With optB88-vdW//r2SCAN+rVV10, we obtain for the reaction C2H5S* → C2H5* + S* at a full inhibitor layer of diethyl disulfide (bound by Et2S2 → 2 C2H5S*; 2.6 per nm²) on Mo (110), bare (slab cell with a surface area of 1.54 nm²) (remark: r2SCAN+rVV10 missed its lab check on layers' densities and losses; the products may lie far above their lowest places) a reaction energy ΔE, products in the adsorbed state of -0.57 eV. With r2SCAN+rVV10, we obtain for the reaction Ru(PhEt)(Et-chd) → Ru(PhEt)* + Et-chd (with further changes of bonds; Ru(PhEt)(Et-chd) = (1-ethyl-1,4-cyclohexadiene)(ethylbenzene)ruthenium) on SiO₂(101) (α-cristobalite, 4.9 single SiOH/nm²) (slab cell with a surface area of 1.63 nm²) (remark: not checked against measurements) an energy of the separated products relative to the separated reactants, with surface annealing of 0.46 eV. With optB88-vdW//r2SCAN+rVV10, we obtain for the reaction Si-H* + MoOCl4 → Si-MoOCl3* + HCl on dimerized Si(100)-(2×1) slab bearing one NH₂ per dimer along one side of the row and one H per dimer along the other (slab cell with a surface area of 1.18 nm²) (remark: not checked against measurements) a reaction energy to the adsorbed products, relative to the separated reactants of -0.73 eV, an energy of the separated products relative to the separated reactants of -0.60 eV and a desorption energy of the gaseous by-product of 0.13 eV. Calculations on the reaction Ru(EtCp)(NC4H4) → C11H12NRu* + H* (by C-H scission, with the H going to the surface's N; Ru(EtCp)(NC4H4) = (ethylcyclopentadienyl)(pyrrolyl)ruthenium) on pristine (100) surface of TiN (slab cell with a surface area of 1.16 nm²) with rev-vdW-DF2//r2SCAN+rVV10 (remark: not checked against measurements) yield a reaction energy to the adsorbed products, relative to the separated reactants of -0.58 eV. Calculations on the reaction [C8H17O3P]H* + Hf(NMe2)4 → [C8H17O3P]Hf(NMe2)3* + HNMe2 (Hf(NMe2)4 = tetrakis(dimethylamido)hafnium) at a full inhibitor layer of octylphosphonic acid (bound by OctPO3H2 + NH2* → PC8H18O3* + NH3; 4.3 per nm²), less one molecule per cell, on amorphous Si₃N₄ with surface densities of 4.3 NH₂ and 4.3 NH per nm² (slab cell with a surface area of 1.16 nm²) with r2SCAN+rVV10 (remark: not checked against measurements; its edge-sharing tetrahedra may be unusually reactive; one patch of a glass that a learned potential made; the reference layer relaxed to a lower form; the slab has a lower form) yield a reaction energy to the adsorbed products, relative to the separated reactants of -0.53 eV and an energy of the separated products relative to the separated reactants of 0.18 eV. Calculations on the reaction Cu(hfac)2 → Cu(hfac)* + hfac* (Cu(hfac)2 = bis(hexafluoroacetylacetonato)copper) at a full inhibitor layer of aniline (bound by aniline → C6H6N* + ½ H2; 1.9 per nm²), less one molecule per cell, on Ru (0001), bare (slab cell with a surface area of 1.57 nm²) with r2SCAN+rVV10 (remark: not checked against measurements) yield a reaction energy to the adsorbed products, relative to the separated reactants of -4.34 eV. Calculations on the reaction C8H17S* + H2O → OctSH + OH* at a full inhibitor layer of 1-octanethiol (bound by OctSH → C8H17S* + ½ H2; 6.1 per nm²) on Cu (111), bare (slab cell with a surface area of 1.48 nm²) with RPBE//r2SCAN+rVV10 (remark: r2SCAN+rVV10 missed its lab check on layers' densities and losses) yield a reaction energy to the adsorbed products, relative to the separated reactants of 1.80 eV, an energy of the separated products relative to the separated reactants of -0.66 eV, an energy of the separated products relative to the separated reactants, with surface annealing of -0.91 eV and a desorption energy of the gaseous by-product of -2.46 eV. With r2SCAN+rVV10, we obtain for the reaction O-H* + MoCp2H2 → O-MoH(C5H5)2* + H2 (MoCp2H2 = bis(cyclopentadienyl)dihydridomolybdenum) on non-crystalline HfO₂ with 6.7 surface OH groups per square nanometer (slab cell with a surface area of 1.19 nm²) (remark: not checked against measurements; one patch of a glass that a learned potential made) a reaction energy to the adsorbed products, relative to the separated reactants of -0.09 eV, an energy of the separated products relative to the separated reactants of -0.04 eV, an energy of the separated products relative to the separated reactants, with surface annealing of -0.22 eV and a desorption energy of the gaseous by-product of 0.05 eV. With r2SCAN+rVV10, we obtain for the reaction O-[C3H9Si]* + HfCl4 → O-HfCl3* + [C3H9Si]Cl at a full inhibitor layer of (dimethylamino)trimethylsilane (bound by SiMe3(NMe2) + H* → SiC3H9* + C2H7N; 2.8 per nm²), less one molecule per cell, on wurtzite CoO(0001) with 5.7 bridging OH per nm² (a model of cobalt's native oxide) (1.40 nm² cell) (remark: not checked against measurements) a reaction energy to the adsorbed products, relative to the separated reactants of -1.86 eV and an energy of the separated products relative to the separated reactants of -1.37 eV. With rev-vdW-DF2//r2SCAN+rVV10, we obtain for the reaction Mo(NtBu)2(NMe2)2 → Mo(NtBu)2(NMe2)* + NMe2* (Mo(NtBu)2(NMe2)2 = bis(tert-butylimido)bis(dimethylamido)molybdenum) at a full inhibitor layer of aniline (bound by aniline → C6H6N* + ½ H2; 2.7 per nm²), less one molecule per cell, on bare W(110) (1.48 nm² cell) (remark: not checked against measurements) a reaction energy to the adsorbed products, relative to the separated reactants of -1.09 eV. Calculations on the reaction MoCl5 → MoCl4* + Cl* at a full inhibitor layer of aniline (bound by aniline → C6H6N* + ½ H2; 2.4 per nm²) on bare Ta(110) (1.23 nm² cell) with rev-vdW-DF2//r2SCAN+rVV10 (remark: not checked against measurements; a product has no bond to the surface, and might desorb) yield a reaction energy to the adsorbed products, relative to the separated reactants of -1.95 eV. Calculations on the reaction Ru(chd)(CO)3 → Ru(chd)(CO)2* + CO (Ru(chd)(CO)3 = tricarbonyl(1,3-cyclohexadiene)ruthenium) on OH-terminated disordered RuO₂ layer on Ru(0001) at 3.8 OH/nm², modelling native ruthenium oxide (slab cell with a surface area of 1.57 nm²) with RPBE//r2SCAN+rVV10 (remark: not checked against measurements; its electronic state is in doubt; one patch of a glass that a learned potential made) yield an energy of the separated products relative to the separated reactants, with surface annealing of 1.37 eV. Calculations on the reaction Ru(chd)(CO)2* + H2 → Ru(chd)(CO)(H2)* + CO on a-Ta₂O₅ (4.7 OH nm⁻²) bearing Ru(chd)(CO)₂* from Ru(chd)(CO)₃ → Ru(chd)(CO)₂* + CO (slab cell with a surface area of 1.27 nm²) with ωB97M-V//r2SCAN+rVV10 (remark: not checked against measurements; one patch of a glass that a learned potential made; the precursor's own reaction is doubtful; the slab has a lower form) yield a reaction energy to the adsorbed products, relative to the separated reactants of 0.74 eV, an energy of the separated products relative to the separated reactants of 1.10 eV and a desorption energy of the gaseous by-product of 0.36 eV. With optB88-vdW//r2SCAN+rVV10, we obtain for the reaction Mo(CO)3(cht·H)* + H2 → MoH(CO)3* + cht·H2 on amorphous WO3 with 4.1 OH per nm² (a model of tungsten's native oxide), carrying the product of O-H* + Mo(cht)(CO)3 → O-Mo(CO)3(cht·H)* (slab cell with a surface area of 1.46 nm²) (remark: not checked against measurements; one patch of a glass that a learned potential made; the precursor's own reaction is doubtful) an energy of the separated products relative to the separated reactants, with surface annealing of 0.51 eV. With HSE06-D3(BJ)//r2SCAN+rVV10, we obtain for the reaction Si3H8 → Si2H5* + SiH3* on adsorbate-free Si₀.₅Ge₀.₅(100) with p(2×2) dimer buckling (slab cell with a surface area of 1.22 nm²) (remark: not checked against measurements; one random arrangement of the alloy) a reaction energy to the adsorbed products, relative to the separated reactants of -2.73 eV. Calculations on the reaction MoO2Cl2 → MoO2Cl* + Cl* at a full inhibitor layer of bis(dimethylamino)dimethylsilane (bound by SiMe2(NMe2)2 → SiC4H12N* + C2H6N*; 1.3 per nm²), less one molecule per cell, on bare TaN(100) (cubic, distorted) (slab cell with a surface area of 1.54 nm²) with r2SCAN+rVV10 (remark: not checked against measurements; its electronic state is in doubt; other bonds change too; the ideal slab's distortion is peculiar to this cell) yield a reaction energy to the adsorbed products, relative to the separated reactants of -7.46 eV. With optB88-vdW//r2SCAN+rVV10, we obtain for the reaction Ru(EtCp)* + H2 → RuH* + EtCpH on AlN(0001), with NH2 on three in four of the top Al atoms and NH3 on the rest, carrying the product of N-H* + Ru(EtCp)(dmpd) → N-Ru(EtCp)* + Hdmpd (slab cell with a surface area of 1.00 nm²) (remark: not checked against measurements; the polar slab has an unscreened field; the precursor's own reaction is doubtful) a reaction energy to the adsorbed products, relative to the separated reactants of 0.87 eV. With rev-vdW-DF2//r2SCAN+rVV10, we obtain for the reaction MoCl5 → MoCl4* + Cl* at a full inhibitor layer of aniline (bound by aniline + OH* → C6H6N* + H2O; 3.3 per nm²) on hydroxylated hexagonal La₂O₃(0001) (10.0 OH/nm²) (slab cell with a surface area of 1.20 nm²) (remark: not checked against measurements; a surface atom is drawn up, over an unknown barrier; other bonds change too; the inhibitors move aside, over an unknown barrier; the slab has a lower form; the surface has many forms, and lower ones may exist) a reaction energy to the adsorbed products, relative to the separated reactants of -0.53 eV. With ωB97M-V//r2SCAN+rVV10, we obtain for the reaction Ge-H* + Si2H6 → Ge-SiH3* + SiH4 on dimerized Ge(100)-(2×1) surface saturated with one H atom per dimer atom (slab cell with a surface area of 1.28 nm²) (remark: not checked against measurements; other bonds change too) a reaction energy to the adsorbed products, relative to the separated reactants of -0.67 eV, an energy of the separated products relative to the separated reactants of -0.47 eV and a desorption energy of the gaseous by-product of 0.20 eV. With optB88-vdW//r2SCAN+rVV10, we obtain for the reaction MoO2Br* + H2 → (MoO2Br·H2)* (with its H-H bond parted) on amorphous MoO₃ with 4.1 OH per nm² (a model of molybdenum's native oxide) on which MoO₂Br₂ has reacted with a surface O-H* to give O-MoO₂Br* and HBr (slab cell with a surface area of 1.46 nm²) (remark: not checked against measurements; one patch of a glass that a learned potential made; the path was followed in a higher electronic state; the precursor's own reaction is doubtful) a reaction energy to the adsorbed products, relative to the separated reactants of -0.54 eV. With rev-vdW-DF2//r2SCAN+rVV10, we obtain for the reaction O-H* + HfCl4 → O-HfCl3* + HCl at a full inhibitor layer of (dimethylamino)trimethylsilane (bound by SiMe3(NMe2) + H* → SiC3H9* + C2H7N; 2.8 per nm²), less one molecule per cell, on hydroxylated wurtzite ZnO(0001), with 5.6 bridging OH per nm² (1.44 nm² cell) (remark: not checked against measurements; the polar slab has an unscreened field) an energy of the separated products relative to the separated reactants of -1.85 eV. With r2SCAN+rVV10, we obtain for the reaction Si-H* + Ru(dmbd)(CO)3 → Si-Ru(CO)3(dmbd·H)* (Ru(dmbd)(CO)3 = tricarbonyl(2,3-dimethylbutadiene)ruthenium) on 4H-SiC(0001) surface with each outermost Si atom capped by a single H (slab cell with a surface area of 0.98 nm²) (remark: not checked against measurements; on the hexagonally stacked one of this polytype's two terraces) a reaction energy to the adsorbed products, relative to the separated reactants of 1.26 eV. With rev-vdW-DF2//r2SCAN+rVV10, we obtain for the reaction O-H* + Hf(NMe2)4 → O-Hf(NMe2)3* + HNMe2 (Hf(NMe2)4 = tetrakis(dimethylamido)hafnium) on rutile SnO₂(110) terminated by 4.7 terminal and 4.7 bridging OH groups per nm² (slab cell with a surface area of 1.29 nm²) (remark: not checked against measurements; includes a surface proton's move; sensitive to the slab's thickness) a reaction energy to the adsorbed products, relative to the separated reactants of -1.89 eV, an energy of the separated products relative to the separated reactants of -1.63 eV and a desorption energy of the gaseous by-product of 0.25 eV.